The reaction Ru(tmm)(CO)3 → Ru(tmm)(CO)3* (between the inhibitors; Ru(tmm)(CO)3 = tricarbonyl(trimethylenemethane)ruthenium) at a full inhibitor layer of trimethoxy(propyl)silane (bound by Si(nPr)(OMe)3 → SiC6H15O3* + ½ H2; 1.4 per nm²) on clean (0001) surface of cobalt (1.47 nm² of surface per supercell) was studied in rev-vdW-DF2//r2SCAN+rVV10 (remark: not checked against measurements), where its reaction energy (from the separated reactants to the adsorbed products) equals -2.17 eV. The reaction Hf(NEtMe)4 → C12H31HfN4* + H* (by C-H scission, with the H going to the surface's N; Hf(NEtMe)4 = tetrakis(ethylmethylamido)hafnium) on clean c-TaN(100), distorted (1.54 nm² of surface per supercell) was studied in r2SCAN+rVV10 (remark: not checked against measurements; a structure isn't fully relaxed; the ideal slab's distortion is peculiar to this cell), where its reaction energy (from the separated reactants to the adsorbed products, with the surface annealed) equals -4.38 eV. The reaction O-H* + Mo(MeCp)(CO)2(NO) → O-Mo(CO)2(NO)* + MeCpH (Mo(MeCp)(CO)2(NO) = dicarbonyl(methylcyclopentadienyl)(nitrosyl)molybdenum) at a full inhibitor layer of acetic acid (bound by AcOH + OH* → C2H3O2* + H2O; 3.4 per nm²), less one molecule per cell, on amorphous SiO2 with 4.1 OH per nm² (1.45 nm² cell) was studied in ωB97M-V//r2SCAN+rVV10 (remark: not checked against measurements; one patch of a glass that a learned potential made; the slab has a lower form), where its reaction energy (from the separated reactants to the adsorbed products) equals -0.19 eV and its reaction energy (from the separated reactants to the separated products) equals 0.26 eV. Within optB88-vdW//r2SCAN+rVV10, the reaction C5H9O2* + H2O → tBuCOOH + OH* at a full inhibitor layer of pivalic acid (bound by tBuCOOH + OH* → C5H9O2* + H2O; 3.3 per nm²) on amorphous HfO$_2$ surface bearing 6.7 OH groups per nm² (1.19 nm² of surface per supercell) (remark: r2SCAN+rVV10 missed its lab check on layers' densities and losses; one patch of a glass that a learned potential made) is found to have a reaction energy (from the separated reactants to the adsorbed products) of -0.15 eV, a reaction energy (from the separated reactants to the separated products) of 0.95 eV and a desorption energy of the gaseous product of 1.10 eV. The reaction C8H18O3P* + H2 → OctPO3H2 + H* at a full inhibitor layer of octylphosphonic acid (bound by OctPO3H2 → PC8H18O3* + ½ H2; 5.4 per nm²) on clean (111) surface of copper (1.48 nm² of surface per supercell) was studied in optB88-vdW//r2SCAN+rVV10 (remark: r2SCAN+rVV10 missed its lab check on layers' densities and losses; other bonds change too), where its reaction energy (from the separated reactants to the separated products) equals 1.86 eV and its desorption energy of the gaseous product equals 1.41 eV. The reaction [C4H9S]* + MoO2(acac)2 → acac* + [C4H9S]MoO2(acac) (MoO2(acac)2 = bis(acetylacetonato)dioxomolybdenum) at a full inhibitor layer of butanethiol (bound by BuSH → C4H9S* + ½ H2; 5.6 per nm²), less one molecule per cell, on bare TiN(100) (1.78 nm² cell) was studied in optB88-vdW//r2SCAN+rVV10 (remark: not checked against measurements; other bonds change too; the reference layer relaxed to a lower form), where its reaction energy (from the separated reactants to the separated products) equals 0.82 eV. Within rev-vdW-DF2//r2SCAN+rVV10, the reaction Ru(tmm)(CO)3 → C7H5O3Ru* + H* (by C-H scission; Ru(tmm)(CO)3 = tricarbonyl(trimethylenemethane)ruthenium) at a full inhibitor layer of acetone (bound by acetone → C3H5O* + ½ H2; 4.4 per nm²) on clean (0001) surface of ruthenium (1.57 nm² of surface per supercell) (remark: not checked against measurements; no path to this product was searched; the inhibitors move aside, over an unknown barrier) is found to have a reaction energy (from the separated reactants to the adsorbed products) of 0.47 eV. Within r2SCAN+rVV10, the reaction Mo(C6H6)(C6H5)* + H2 → Mo(C6H5)(H2)* + C6H6 (with the co-reactant's H-H bond parted) on Cu2O(100) with 5.6 bridging OH per nm² (a model of copper's native oxide), carrying the product of Mo(C6H6)2 → C12H11Mo* + H* (by C-H scission) (1.43 nm² cell) (remark: not checked against measurements; the precursor's own reaction is doubtful) is found to have a reaction energy (from the separated reactants to the separated products) of 1.41 eV.